First-principles data

| compound | symmetry | system | functional | remark | result |
|---|---|---|---|---|---|
| TiFePt2 | I4/mmm | - | PET-OMat-S (machine-learned potential) | - | incompressibility 161 GPa |
| IrMn7 | Fm-3m | - | DFT-r2SCAN | - | net magnetization 3.47 μB/atom |
| zirconium(IV) molybdate (ZrMo2O8) | C2/m | +1.6% uniaxial strain along [001], other dimensions held | rev-vdW-DF2 | - | harmonic mean of the directional hole effective masses 2.447 m_0; energy difference ΔE with respect to the unstrained lattice -0.131 meV atom⁻¹; uniaxial stress σ (positive in tension) 0.217 GPa |
| Ag2PbGeS3Se | P21 | - | DFT-PBEsol | - | volume 22.6 Å³ per atom |
| Au4Ag2Cd3 | C2/m | -2.4% biaxial strain in the (010) plane | MACE-MPA-0 (machine-learned potential) | - | volume 19.4 Å³ per atom |
| InTa8 | I4/mmm | - | DFT-PBEsol | without LO-TO splitting | maximum zone-center phonon frequency (no LO-TO splitting) 186 cm^-1 |
| SnPt6Ta | P4/mmm | -4.5% biaxial strain in the (001) plane | DFT-HSE06 | - | average DOS within approximately ±0.2 eV of the Fermi level 0.472 states/eV per atom |
| Ti3SbO2 | P-3m1 | at 9 GPa | DFT-HSE06 | - | volume 12.1 Å³ per atom |
| Ag2SrGeS4 | Pmn21 | +3% biaxial strain in the (100) plane | DFT-HSE06 | - | calculated Eg (direct) 2.688 eV; energy difference ΔE with respect to the unstrained lattice 3.050 meV atom⁻¹; average of the two in-plane principal stresses (tension taken as positive) 0.719 GPa |
| Al7PAs4Sb2 | R3m | - | DFT-PBEsol | - | ΔEf -0.33 eV atom⁻¹ |
| AgCu3 | Pmm2 | - | DFT-PBEsol | - | calculated electronic band gap 0.00 eV |
| Ga3In2N2Sb3 | R3m | - | DFT-PBEsol | - | ΔEf 0.21 eV atom⁻¹ |